crystal & symmetry & method & remark & excess enthalpy over a mechanical mixture of P63/mmc NaBa$_3$N and P63/mmc NaBa$_3$P [meV/atom] \\
\hline
Na$_2$Ba$_6$PN & P$\bar{3}$m1 & WC & doubtful: it includes the strain energy of another functional's geometry & 25.47 \\